Calculated properties

crystal	symmetry	case	functional	remark	result
α-cristobalite SiO2(101) with 4.9 single silanols per nm²	-	O atom (in C6H18N3O3Sn; bonded to 2 O) of the adsorbed product of the step O-Sn(NMe2)3* + O3 → O-Sn(NMe2)2(NMeCH2-OOOH)* (earlier: Sn(NMe2)4 binds at O-H and loses NMe2 as HNMe2), coverage 0.61 per nm²	r²SCAN on r²SCAN+rVV10 geometries	the product may have lower forms	ground-state q_Bader(O) -0.09 e
W monomer on Ru(0001) with a quarter of the first-layer atoms replaced by Si	-	-	RPBE	the same calculation in r2SCAN+rVV10 missed its lab check on metal adatoms; the added element's arrangement is assumed	adatom adsorption energy, E_ads = E(slab+atom) − E(slab) − E(atom) -5.893 eV
amorphous phase of InGaZnO4 (3 K/ps quench)	-	In atom (bonded to 5 O and 1 H; to 6 O without the defect; 2.06 Å from the defect) at an O vacancy holding one H (charge +1; as H on metal; the missing O was bonded to 2 In and 1 Zn; nearest metals Zn at 1.8 Å, In at 2.1 Å, In at 2.1 Å, Ga at 3.3 Å and Zn at 3.5 Å)	LAK on r²SCAN geometries	such values missed their lab check, which had only other elements; a learned potential made the glass; the sign means little, as η is near 1	nuclear quadrupole interaction constant C_Q(¹¹⁵In) 70 MHz
diamond cubic elemental silicon	#227	carbon-sulfur pair (C_Si–S_Si), charge +1, spin 1/2, about C3v symmetry, nucleus: Si with 4 Si at 2.35 to 2.36 Å, 4.01 Å from the atom with the most spin, mean of 3 alike	DD-PBE0 on HSE06 geometries	sensitive to the k-mesh	∫(ρ↑ − ρ↓) dV over the atom's Voronoi cell 0.002 electrons
SiH2 precursor or reactant on an unpassivated monoclinic ZrO2(-111) surface	-	molecular adsorption, coverage 0.75 nm⁻²	HSE06-D3//r²SCAN+rVV10	not checked against measurements; a bond of the surface opens	binding energy to the surface (negative if bound) -2.26 eV
clean Ir(111)	-	C atom (in C3H9Si; bonded to 3 H and Si; one of 3 alike) of reacted SiHMe3 (split into C3H9Si (on Ir) and H (on Ir)), adsorbate coverage of 0.98 per nm²	r²SCAN ΔSCF on r²SCAN+rVV10 geometries	its lab check passed, but had no case like this; other products may be lower	C 1s binding energy (referenced to the Fermi level, calibrated to one measured line) 282.96 eV
Y-doped rocksalt AlN with 25% of the cation sites substituted	-	unstressed, disorder represented by a single Al36Y12N48 quasirandom cell	r²SCAN+rVV10	-	effective number of nearest neighbors of Al 5.1; mean bond length around Al 2.034 Å; effective number of nearest neighbors of Y 5.7; mean bond length around Y 2.303 Å; effective number of nearest neighbors of N 4.8; mean bond length around N 2.072 Å
CH3CH2O on F-precovered Mo(110) (10.7 F/nm²)	-	1.12 nm² of surface per periodic cell	r²SCAN+rVV10//rev-vdW-DF2	the same calculation in rev-vdW-DF2 missed its lab check on clean surfaces; the layer has a lower arrangement that the search missed	formation energy E_f with respect to gaseous CH4, H2O and H2 -0.09 eV; change in adsorption energy relative to the clean surface (positive = weaker binding) 0.05 eV
AlMe3 adsorbed on GaN(0001), with NH2 on three in four of the top Ga atoms and NH3 on the rest	-	molecular adsorption, coverage 0.95 nm⁻²	RPBE-D3//r²SCAN+rVV10	not checked against measurements; the slab has an unscreened polarization field	adsorption energy referenced to ½ (AlMe3)2 -0.58 eV
aqueous oxidation of the Si-Si bond of SiH3-SiH3 (a cluster model of silicon) by H2O2 with HF	-	microsolvated by 3 additional waters, 1 M etchant with its components preassociated, oxidation in a single step	LC-ωPBE-D3(BJ)/SMD//B3LYP-D4	this method missed its lab check	Gibbs free energy of the reactant complex relative to the separated reactants at 25 °C 24.7 kJ mol⁻¹; Gibbs energy of the transition state relative to the separated reactants (2 Si-O bonds form, Si-Si breaks, O-O breaks and 4 H transfers, 25 °C) 151.6 kJ/mol; product-complex free energy at 25 °C, referenced to the free reactants -473.1 kJ mol⁻¹
the reaction CoCp(CO)2(g) + Si2H6(g) → CoSi2(s) + 5/2 C2H2(g) + 2 CO(g) + 3 H2(g)	-	-	r²SCAN+rVV10//rev-vdW-DF2	this method missed its lab check, putting depositions too far uphill	reaction energy (electronic) 5.44 eV; Gibbs free energy change at 200 °C for gaseous reactants and products each at 1 bar 1.50 eV; Gibbs free energy change at 300 °C for gaseous reactants and products each at 1 bar 0.77 eV; Gibbs free energy change at 400 °C for gaseous reactants and products each at 1 bar 0.03 eV
monoclinic hafnium dioxide	-	hydrogen at an interstitial site, q = -1	r²SCAN	-	Bader charge of one O atom 4.0 Å from the defect center -1.30 e; Bader charge of one Hf atom 4.0 Å from the defect center 2.64 e; Bader charge of one Hf atom 4.2 Å from the defect center 2.64 e
hydroxyl-covered β-Ga2O3(010) slab with 5.8 terminal and 5.8 bridging OH per nm² of surface	-	surface O atom (bonded to H and 2 Ga; donating an H bond to O; 1.7 Å below the surface's top heavy atom; one of 8 alike)	PBEsol ΔSCF on r²SCAN+rVV10 geometries	its lab check passed, but had no case like this	O 1s XPS binding energy on the vacuum scale with single-line experimental calibration 536.85 eV; binding energy offset of the oxygen 1s photoemission peak from the substrate's own peak 1.08 eV
amorphous Si3N4 with 4.3 NH2 and 4.3 NH per nm²	-	surface Si atom (bonded to 4 N; 3.6 Å below the adsorbate-free surface's top heavy atom) beside intact adsorbed ZrCp(NMe2)3, coverage 0.86 per nm²	PBEsol ΔSCF on r²SCAN+rVV10 geometries	its lab check passed, but had no case like this; one small patch, and a learned potential made the glass; the surface is metastable, as it has a lower form; partly dissociated, with a bond stretched by over 18%; a bond of the surface opens	silicon 2p3/2 ionisation energy referred to the adsorbate-free surface's vacuum level after calibration against a single measured line 105.14 eV; binding energy offset of the silicon 2p3/2 photoemission peak from the substrate's own peak 0.03 eV
atomic F adsorbed on Rh(111)	-	-	rev-vdW-DF2	-	minimum adsorbate–surface F–Rh distance 2.23 Å
an O vacancy near the interface of SiO2 on Si(001) (model 2)	-	2.5 Å into the amorphous SiO2 from interface 1, at a site bonded to 2 Si	HSE	one site in one model	integrated spin density in charge state +2 0.00 μB; d(Si–Si), shortest across the vacancy in the +2 charge state 5.30 Å
copper dialuminide (CuAl2)	#140	freestanding [001]-oriented nanowire, 1.35 nm in diameter,, 48 atoms per unit cell, composition Al32Cu16, T = 300 K, transport along the wire axis	PBEsol on rescaled r²SCAN geometries	not checked against measurements; partly reconstructed from the ideal cut	ballistic conductance for a Fermi level shift of -0.2 eV 6.80 G₀; ballistic conductance for a Fermi level shift of -0.1 eV 8.02 G₀; ballistic conductance for a Fermi level shift of +0.1 eV 8.06 G₀; ballistic conductance for a Fermi level shift of +0.2 eV 7.29 G₀
adjacent top–bottom S vacancy pair in free-standing monolayer 1T-SnS2	-	-	rev-vdW-DF2	depends on the cell's size; not checked against measurements	E_bind (positive = bound) for neutral defects 1.17 eV